DFT results

free-standing ZrO2 slab (parent phase: monoclinic P21/c, orientation: (-111), cation layers: 6), clean surfaces, 2 Gd substituting for Zr and 1 O vacancy per 44 Å² cell, dopants in the subsurface (second) cation layer
functional: r2SCAN+rVV10
remark: not checked against measurements; includes a move of the O vacancy to the surface
dopant solution energy (bixbyite Gd2O3 consumed, monoclinic ZrO2 formed): 0.127 eV per Gd
doping-induced change in the vacuum level difference (dopant-side surface minus opposite surface): -0.33 eV

slab model of the orthorhombic Pca21 Hf0.5Zr0.5O2 (111) surface (free-standing, 6 cation layers), polar axis c, Hf and Zr in alternate planes, with 1 × (OH⁻ added on the positive face and H⁺ added on the negative face), doped with 2 Gd for Hf and 1 O vacancy per 45 Å² cell, dopants in the outermost cation layer at the polarization's negative face
functional: one-shot HSE06 on r2SCAN+rVV10 orbitals and geometries
remark: not checked against measurements; includes a lasting rearrangement of the host
dopant solution energy (bixbyite Gd2O3 consumed, monoclinic HfO2 formed): -0.525 eV per Gd